Calculated properties

monoclinic BaGe6 in P2_1/m / DFT-r2SCAN / mean density of states in a window of roughly ±0.4 eV centred on E_F 0.293 states/eV per atom
SnSe2, P substituting for Se in a sheet, 1 in 24 / DFT-PBEsol / vacuum work function 5.95 eV
Ruddlesden-Popper ZrBa2O4, Ag_Zr defect, site fraction 1/5 / DFT-r2SCAN / lattice constant a 4.194 angstrom / c 13.37 angstrom / doped-site bond distance d_avg, averaged over the 6 nearest neighbours 2.101 angstrom / relative change in volume per atom -0.838 %
rhombohedral Be3Ba3As2PH3 in R3 / DFT-HSE06 / E_form -0.79 eV/atom
Y2CoZn in P4/mmm, (110) surface, 9.6 Å film / HSEsol (remark: doubtful) / vacuum work function 3.35 eV
tetragonal CuAg9(101) in P4/mmm, film 11.3 angstroms in thickness / HSE03 / mean density of states in a window of roughly ±0.2 eV centred on E_F 0.247 states/eV per atom
monoclinic SnRhTe in P2_1/c / DFT-HSE06 / electron effective mass m* 0.34 m0
orthorhombic NiYGe2(001) in Cmcm, film 4.1 angstroms in thickness / DFT-HSE06 / mean density of states in a window of roughly ±0.2 eV centred on E_F 0.514 states/eV per atom
Ta3Mo in Pmma, (100) surface, 9.2 Å film / DFT-r2SCAN / vacuum work function 4.78 eV
monoclinic Si4PN3 in C2/m / MS-B86bl (remark: doubtful: the gap is so narrow that the bands may be inverted) / electron effective mass m* 0.39 m0
USn3 in Pm-3m, (111) surface, 7.9 Å film / DFT-r2SCAN (remark: not the ground state; doubtful: it includes the strain energy of another functional's geometry) / γ_surf 0.42 J m-2
dreyerite (bismuth vanadate), Re_V defect, site fraction 1/6 / WC / total spin moment m_s of the cell 2 Bohr magnetons / largest single-site spin moment (m_max) 1.135 Bohr magnetons